Simulation summary

Calculations on In4AlSb3As2 [Imm2] with SevenNet-0 (machine-learned potential) yield a θ_D^el of 172.9 K. With r²SCAN, we obtain for SnSiS4 [#82] a θ_D^el of 241.7 K. Calculations on LiBaOH [P4/nmm] with GGA-PBEsol yield a θ_D^el of 375.8 K. With GGA-PBEsol, we obtain for intermetallic LaLu2Zn [#99] a θ_D^el of 203.0 K. With GFN1-xTB (tight binding), we obtain for WGe5C6 [#21] a θ_D^el of 499.7 K. With GGA-PBEsol, we obtain for intermetallic Ta3In [#123] a θ_D^el of 291.8 K. Calculations on alpha-cadmium sulphate with r²SCAN yield a θ_D^el of 363.6 K. Calculations on BaAl2Se4 (barium aluminum selenide) [#97] with GGA-PBEsol yield a θ_D^el of 227.5 K.